{"compound": "dried a-SiO2 substrate with strained Si exposed at the surface and free OH at 1.4 groups/nm²", "system": "HfCl4 adsorbed on a full inhibitor layer of (dimethylamino)trimethylsilane (bound by SiMe3(NMe2) → SiC3H9* + C2H6N*; 0.7 per nm²), 1.45 nm² surface unit cell", "method": "r2SCAN+rVV10", "remark": "one patch of a glass that a learned potential made; the slab has a lower form", "shortest distance from the molecule's Cl to the surface's H [Å]": 2.42, "shortest distance from the molecule's Hf to the surface's O [Å]": 2.29, "height of the precursor's Hf above the undisturbed layer's top heavy atom [Å]": -0.7, "net Bader charge of the adsorbed molecule [e]": -0.04}
{"compound": "a-HfO2 (6.7 OH/nm²)", "system": "reaction [CHO2]* + HfCl4 → Cl* + [CHO2]HfCl3* at a full inhibitor layer of HCOOH (bound by HCOOH + OH* → CHO2* + H2O; 6.7 per nm²), supercell area 1.19 nm², p_gas = 10 Pa", "method": "transition-state theory on rev-vdW-DF2//r2SCAN+rVV10", "remark": "not checked against measurements; from a constrained structure, not a true saddle; no saddle was found; one patch of a glass that a learned potential made; with estimated vibrations", "log10 of the forward rate per site in s⁻¹, ignoring the reverse reaction (250 °C)": 2.5}
{"compound": "clean (100) surface of TiN", "system": "bis(cyclopentadienyl)cobalt adsorbed, 1.16 nm² surface unit cell", "method": "r2SCAN+rVV10", "change in the cell's dipole moment on adsorption (positive if its positive end points outward) [e Å]": -0.26, "change in work function on adsorption [eV]": 0.39, "zero-point correction to the adsorption energy [eV]": -0.01, "harmonic entropy of adsorption (250 °C, 1 bar) [J/(mol K)]": -171}
{"compound": "Cu(100) carrying one Cl per two surface atoms in fourfold hollows, c(2×2) ordered", "system": "RuO4 adsorbed, supercell area 1.01 nm², p_gas = 10 Pa", "method": "transition-state theory on optB88-vdW//r2SCAN+rVV10", "remark": "not checked against measurements", "log10 of the equilibrium fractional coverage by the intact molecule, ignoring reactions (250 °C)": -8.1}
{"compound": "bare Ru(0001) surface", "system": "reaction Ru(tmm)(CO)3 → C7H5O3Ru* + H* (by C-H scission; Ru(tmm)(CO)3 = tricarbonyl(trimethylenemethane)ruthenium) at a full inhibitor layer of 1,2-ethanedithiol (bound by ethanedithiol → C2H5S2* + ½ H2; 3.2 per nm²), 1.57 nm² surface unit cell", "method": "r2SCAN+rVV10", "Bader charge of the reacting C atom at the transition state [e]": -0.21, "Bader charge of the reacting H atom at the transition state [e]": -0.09}
{"compound": "bare W(110) surface", "system": "reaction C11H26NSi* → C8H17* + C3H9NSi* at a full inhibitor layer of (dimethylamino)dimethyl(octyl)silane (bound by SiMe2(nOct)(NMe2) → SiC11H26N* + CH3*; 1.3 per nm²), 1.48 nm² surface unit cell", "method": "transition-state theory on rev-vdW-DF2//r2SCAN+rVV10", "remark": "r2SCAN+rVV10 missed its lab check on layers' densities and losses; an unconfirmed saddle; the products may lie far above their lowest places; the saddle may be that of another motion; with estimated vibrations", "log10 of the reverse rate constant in s⁻¹ (250 °C)": 6.5}